Simulation summary

GePtS (#29)
functional: r²SCAN
hole mass (along b): 0.31 m_e
hole mass (along a): 0.41 m_e
hole mass (along c): 0.74 m_e